Calculated properties

Task: estimate the r2SCAN+rVV10 result for a gain peak (mostly the antisymmetric Si-O stretch of O bonded to two Si) in the infrared difference spectrum (after less before, reacting groups only, field normal to the surface, 20 cm-1 line width) of the step O-H* + SiMe3(OMe) → O-SiMe2(OMe)* + CH4 on α-cristobalite SiO2(101) surface with 4.9 single silanol groups per nm² (cell area 1.6 nm²) (remark: such values missed their lab check in r2SCAN+rVV10; the product may have lower forms).
Answer: harmonic frequency ω 1189 cm^-1